Calculated properties

Formula & Symmetry & System & Functional & Remark & Unpaired-spin count for q = +3 & Unpaired-spin count for q = +2 & Unpaired-spin count for q = +1 & Unpaired-spin count for q = 0 & Local magnetic moment on the Mo atom in charge state +3, within its PAW sphere [μ_B] & Local magnetic moment on the Mo atom in charge state +2, within its PAW sphere [μ_B] \\
\hline
Al3InP4 & P-43m & molybdenum interstitial, ordered phase of the alloy & DFT-r2SCAN & the spin is unsure; a lower state may be missing & 3 & 2 & 1 & 0.0 & 2.15 & 1.42 \\